DFT results

r²SCAN+rVV10 run on BiI2Br [C2/m], 300 K finished: lattice thermal conductivity along the a axis = 0.60 W/(m K), phonon thermal conductivity along b = 0.53 W/(m K), lattice thermal conductivity along the c axis = 0.36 W/(m K)
r²SCAN run on FeTeS [Pmn21], 600 K finished: lattice thermal conductivity along the a axis = 8.5 W/(m K), phonon thermal conductivity along b = 5.9 W/(m K), lattice thermal conductivity along the c axis = 6.6 W/(m K)
r²SCAN+rVV10 run on GaSiSe [R-3m], 300 K finished: lattice thermal conductivity along the a axis = 36 W/(m K), phonon thermal conductivity along b = 36 W/(m K), lattice thermal conductivity along the c axis = 2.4 W/(m K)
r²SCAN run on Al2WO6 [P42/mnm], 300 K finished: lattice heat conductivity = 14 W/(m K), κ_lat without phonon-isotope scattering = 14 W/(m K), lattice thermal conductivity at a grain size of 100 nm = 8.2 W/(m K), thermal diffusivity of the lattice = 4.7 mm²/s, CV per unit volume = 2.93 MJ/(m³ K), mode-heat-capacity-weighted average anharmonic linewidth as a percentage of frequency = 1.5
r²SCAN+U run on Ca2TaWO6 [P21/c], 300 K finished: lattice thermal conductivity along the a axis = 6.1 W/(m K), phonon thermal conductivity along b = 6.0 W/(m K), lattice thermal conductivity along the c axis = 5.9 W/(m K)
r²SCAN run on MgInGaF6 [P312], 300 K finished: lattice heat conductivity = 1.0 W/(m K), κ_lat without phonon-isotope scattering = 1.0 W/(m K), lattice thermal conductivity at a grain size of 100 nm = 1.0 W/(m K), thermal diffusivity of the lattice = 0.47 mm²/s, CV per unit volume = 2.23 MJ/(m³ K), mode-heat-capacity-weighted average anharmonic linewidth as a percentage of frequency = 6.1
r²SCAN+rVV10 run on Nb2NiSe2S4 [C2/m], 600 K finished: lattice thermal conductivity along the a axis = 1.2 W/(m K), phonon thermal conductivity along b = 14 W/(m K), lattice thermal conductivity along the c axis = 6.1 W/(m K)
r²SCAN+rVV10 run on UP2S6 [P42/m], at 300 K finished: lattice heat conductivity = 2.2 W/(m K), κ_lat without phonon-isotope scattering = 2.2 W/(m K), lattice thermal conductivity at a grain size of 100 nm = 1.3 W/(m K), thermal diffusivity of the lattice = 1.6 mm²/s, CV per unit volume = 1.39 MJ/(m³ K), mode-heat-capacity-weighted average anharmonic linewidth as a percentage of frequency = 2.0